First-principles data

Compound, Space group, Case, Functional, Direction-averaged lattice contribution to the thermal conductivity at 300 K [W m-1 K-1], Lattice thermal conductivity perpendicular to the c axis at 300 K [W m-1 K-1], c-axis component of the lattice thermal conductivity tensor at 300 K [W m-1 K-1], Average κL at 300 K (isotopically pure) [W m-1 K-1]
B₂PAs, P4̄m2, applied [100]–[001] shear of +1.5%, PET-MAD-S 1.6 (machine-learned potential), 366.8, 391.9, 316.5, 386.8
ordered Cd₀.₇₅Zn₀.₂₅S₀.₇₅Se₀.₂₅, P3m1, -, PET-OMAD-S+D3(BJ) (machine-learned potential), 3.575, 3.840, 3.045, 3.648